Simulation summary

According to r2SCAN, tetragonal sodium disilicate (#82) has a mean surface energy of the equilibrium shape of 0.61 J/m², a share of the equilibrium shape on its main form of face of 75 %, a flatness of the equilibrium shape of 1, an elongation of the equilibrium shape of 2.15, a sphericity of the equilibrium shape of 0.81 and a formation energy of a 5 nm particle of -2.578 eV per atom.

According to HSE06, tetragonal Rb5AuSe2 (rubidium gold selenide) (#140) has a calculated band gap of 0.90 eV.

At the HSE06 level, Ga12O17 (P63/mmc) shows a calculated least direct gap of 4.29 eV and a calculated band gap with spin-orbit coupling of 3.92 eV.

At the r2SCAN+rVV10 level, Ca3La2Ni7 (P-3m1) (remark: the magnetic order is undecided) shows a largest atomic moment of 0.37 μB, a magnetisation of 0.01 T and a size of the spin polarisation at Fermi level of 9 %.

At the r2SCAN level, tetragonal PdHgAl intermetallic (#99) shows a formation energy of -0.42 eV/atom.

At the r2SCAN level, tetragonal Rh2NbGa intermetallic (#139) shows a bulk modulus of 231 GPa.

According to HSE06, Sr3Sc2N4 (Pnna) has a calculated band gap of 2.72 eV.

At the r2SCAN+rVV10 level, Co4Ge3Sb6Se3 (R-3) shows a bulk modulus of 92 GPa.

At the HSEsol level, monoclinic Li4MgO3 (lithium magnesium oxide) (#15) shows a net magnetic moment of 0.00 μB/atom.

At the r2SCAN level, triclinic PdGa5Al3O14 (palladium gallium aluminum oxide) (#1) shows a formation energy of -2.24 eV/atom.

According to r2SCAN, orthorhombic Li4Ir3Al5 intermetallic (#44) has a formation energy of -0.70 eV/atom.

At the r2SCAN level, the (20-21) facet of hexagonal MoGa2 intermetallic (#180) (remark: perhaps lowered by a distortion) shows a surface energy of 1.38 J/m2.

At the r2SCAN level, triclinic Na3SbO (#1) shows a volume of 22.2 Å³/atom.

According to RPBE, the (100) facet of orthorhombic CoPd intermetallic (#63) has a surface energy of 1.54 J/m2.

At the RPBE against the same mixture relaxed again level, orthorhombic W2MoAu2Si5 (tungsten molybdenum gold silicide) (#59) (compare: mixture) shows an energy in RPBE above the mixture of its competing phases of 38 meV per atom.

At the r2SCAN level, the (121) facet of orthorhombic Hf5Ge4 (hafnium germanide) (#62) shows a surface energy of 1.79 J/m2.

According to r2SCAN, ScTa5C6 (C2/m) has a density of 12.60 g/cm³, an energy above competing phases of -8 meV/atom, a cohesive energy of 8.24 eV/atom and a states at Fermi level of 0.26 per eV per atom.

At the r2SCAN level, cubic Li2MgTi3O8 (lithium magnesium titanium oxide) (#198) shows a formation energy of -3.10 eV/atom.

According to r2SCAN, cubic Sc15Ru8Pt8Si (scandium ruthenium platinum silicide) (#216) has a bulk modulus of 163 GPa.

At the r2SCAN level, the cubic Laves phase HfW2 (331) surface shows a work function of 3.80 eV.

At the r2SCAN level, rhombohedral CaZr20Nb6N27 (calcium zirconium niobium nitride) (#166) shows a formation energy of -1.74 eV/atom.

At the r2SCAN level, triclinic Mn2Fe7Si3 (manganese iron silicide) (#2) shows a largest atomic moment of 2.75 μB, a magnetisation of 1.87 T, a size of the spin polarisation at Fermi level of 6 % and a lead of parallel spins over the best other order of 13 meV per magnetic atom.

According to G₀W₀@r2SCAN, triclinic In(SeO4)(OH) (#2) (start: r²SCAN) has a least direct gap by G0W0 from r2SCAN of 6.08 eV and an excess of the least direct gap over the band gap by G0W0 from r2SCAN of 0.00 eV.

According to r2SCAN, the (021) surface of Sr2PtO4 (Pbam) has a surface energy of 1.28 J/m2.

According to r2SCAN, a neutral vacancy on the iron sublattice (V(Fe)) in orthorhombic LiFeIr3Al intermetallic (#38) has a change of the net moment by a vacancy of 4.36 μB.

At the HSE06 level, CdZnSn2O6 (R3) shows a calculated band gap of 2.72 eV.

At the r2SCAN+U level, NiTi(PO4)2 (P21/m) (element: Li) shows a mean binding energy of Li in the voids of 2.54 eV, a mean voltage on filling with Li of 2.54 V, a swelling on filling with Li of 1.1 % and an energy above rivals once filled with Li of 52 meV per atom.

As measured, TaAl3 (I4/mmm) has a formation enthalpy of -26.1 kcal/mol (298 K). According to r2SCAN, L12 tantalum trialuminide has a formation energy of -0.19 eV/atom.

At the HSE06+D3 level, rhombohedral B5AsP4 (#160) shows a calculated band gap of 1.70 eV.

At the r2SCAN+rVV10 level, Bi3O4I (P4/mmm) shows a density of 8.97 g/cm³, an energy above competing phases of 8 meV/atom and a cohesive energy of 3.84 eV/atom.

According to r2SCANh, Si2AsH4 (R-3) has a net magnetic moment of 0.00 μB/atom.

At the r2SCAN+rVV10 level, the (10-12) facet of hexagonal LiPtBi intermetallic (#194) shows a work function of 4.04 eV.